Simulation summary

| formula | case | method | vibration angle of the defect's P atom with respect to the c-axis [°] |
|---|---|---|---|
| quartz-type GeO2 | Ge-site P, charge +1, C2 symmetry, local vibrational mode: the 5th highest of 9, in a phonon gap | r²SCAN | 86 |